Calculated properties

Formula, Case, Theory, Remark, Typical nearest Al–Al distance [Å], Characteristic distance from Al to its nearest O neighbour [Å], Characteristic distance from Al to its nearest Ni neighbour [Å], Typical nearest O–O distance [Å], Characteristic distance from O to its nearest Ni neighbour [Å], Typical nearest Ni–Ni distance [Å]
amorphous Ni48Al12O40, "melt-quenched, begun with parallel moments", DFT-PBEsol, "its elements have begun to separate, so it may depend on the cell's size; a learned potential made the glass", 2.99, 1.76, 2.80, 2.61, 1.87, 2.36